{"compound": "N vacancy near the interface of SiO₂ on Si₃N₄", "system": "depth in a-Si₃N₄ = 0.7 Å, relative to interface 1", "method": "TASK", "remark": "one site in one model; a metastable level in HSE06; the defect moves or rebonds away from this site; the same calculation in HSE06 missed its lab check", "defect level (+1/0) above E_V of a-Si₃N₄ [eV]": 2.62}
{"compound": "interstitial hydrogen near the interface between amorphous Al₂O₃ and the underlying amorphous Si₃N₄", "system": "distance to interface 2 = 1.1 Å, in a-Si₃N₄, CN(O) = 1 at q = +1, CN(Al) = 1 and CN(Si) = 1 at q = -1", "method": "HISS", "remark": "one site in one model; its depth differs with its charge; the same calculation in HSE06 missed its lab check", "defect level (+1/-1) above E_V of a-Si₃N₄ [eV]": 2.27}
{"compound": "N vacancy in the near-interface region of Si₃N₄ on polar-face GaN", "system": "GaN (000-1) N-face against Si₃N₄, interface 2, 0.8 Å into GaN, site bonded to 3 Ga + 1 Si", "method": "HSE06", "remark": "one site in one model; not converged with the cell's size; this method missed its lab check", "defect level (-1/-2) above E_V of a-Si₃N₄ [eV]": 2.86, "trap level (-1/-2) below E_C of a-Si₃N₄ [eV]": 1.58}
{"compound": "interstitial H near the interface of Si3N4 on Si(111)", "system": "0.8 Å into the amorphous Si3N4 from interface 2, bonded to 1 N at charge +1, bonded to 1 Si at charge -1", "method": "HSE06", "remark": "one site in one model; the H stays a proton, with its electrons on the stack's own atoms; this method missed its lab check", "defect level (0/-1) above E_V of a-Si₃N₄ [eV]": 2.16, "trap level (0/-1) below E_C of a-Si₃N₄ [eV]": 2.28}